Computed values

## Sr2Ni3 [#64], (1 1 0) face, 4.5 Å film
PBEsol results
E_surf: 0.73 J m-2

## In3Sn [#221], (1 1 1) face, 5.4 Å film
PBEsol results
E_surf: 0.42 J m-2

## Ti4CoZn3 [#123], (1 1 0) face, 4.3 Å film
HSEsol results
remark: doubtful: it includes the strain energy of another functional's geometry
E_surf: 1.72 J m-2

## NaAcPo2 [R-3m], (11-20) surface, 12.0 Å film
PET-MAD-S 1.6 (machine-learned potential) results
E_surf: 0.61 J m-2

## Fr2PtH2 [#139], (1 0 0) face, 6.6 Å film
HSE06 results
remark: doubtful: it includes the strain energy of another functional's geometry
E_surf: 0.51 J m-2

## CaAs2 [#11], (0 1 0) face, 3.8 Å film
SCAN results
remark: doubtful: it includes the strain energy of another functional's geometry
E_surf: 0.67 J m-2

## Pt2In3 [#164], (0001) face, 16.6 Å film
r2SCAN results
E_surf: 1.03 J m-2

## Sr3MgIn [#63], (0 1 0) face, 11.0 Å film
optPBE-vdW results
remark: doubtful: it includes the strain energy of another functional's geometry
E_surf: 0.38 J m-2

## PtAg [P4/nmm], (110) surface, 5.9 Å film
r2SCAN results
E_surf: 1.55 J m-2

## MoRhPt [#107], (1 1 0) face, 3.9 Å film
r2SCAN results
E_surf: 2.61 J m-2

## FeCoSi [#189], (10-10) face, 5.1 Å film
r2SCAN+SOC results
remark: doubtful: it includes the strain energy of another functional's geometry
E_surf: 2.61 J m-2

## Cr2Mn [#164], (0001) face, 12.2 Å film
HISS results
remark: doubtful: it includes the strain energy of another functional's geometry
E_surf: 3.67 J m-2